Calculated properties

CsSmSiS4 (P212121) | r²SCAN+rVV10 | bulk modulus B0: 27 GPa
Sc4Ir7Ge6 (scandium iridium germanide) (Im-3m) | DFT-r2SCAN | bulk modulus B0: 193 GPa
Hf7P4 (hafnium phosphide) (C2/m) | DFT-r2SCAN | bulk modulus B0: 156 GPa
Na3TlO2 (sodium thallium oxide) (Pnma) | DFT-r2SCAN | bulk modulus B0: 42 GPa
intermetallic Sc4Ir2PtZn (R-3m) | DFT-r2SCAN | bulk modulus B0: 145 GPa
Ca2VO4 (calcium vanadium oxide) (P2_1/c) | r²SCAN+U | bulk modulus B0: 97 GPa
NiNb2O6 (Pbcn) | r²SCAN+U | bulk modulus B0: 166 GPa
intermetallic Zr4ZnGa3 (Pmm2) | DFT-r2SCAN | bulk modulus B0: 120 GPa
LaFeRhGe2 (I-4m2) | DFT-r2SCAN | bulk modulus B0: 111 GPa
La3Pd2Sn4 (C2/m) | DFT-r2SCAN | bulk modulus B0: 74 GPa
V6MoGe (vanadium molybdenum germanide) (Cmmm) | DFT-r2SCAN | bulk modulus B0: 202 GPa
Zr3Ga3Al (C2/m) | DFT-r2SCAN | bulk modulus B0: 120 GPa